We ran rev-vdW-DF2 on SiHF₃* on W(110) (remark: some starts fell apart, so it may be short-lived) and found that its longest F-Si bond length within the adsorbate is 1.59 Å and its Si-H bond length within the adsorbate is 1.47 Å. We ran rev-vdW-DF2 on SiF₄ on a tetragonal MoSi₂(110) surface terminated by both Mo and Si atoms and found that its longest F-Si bond length within the adsorbate is 1.59 Å. We ran rev-vdW-DF2 on SiHF₃* on Mo(110) (remark: some starts fell apart, so it may be short-lived) and found that its longest F-Si bond length within the adsorbate is 1.60 Å and its Si-H bond length within the adsorbate is 1.47 Å. When SiHF₃ on Si-terminated CoSi₂(111) is calculated with rev-vdW-DF2, the longest F-Si bond length within the adsorbate is 1.59 Å and the Si-H bond length within the adsorbate is 1.47 Å.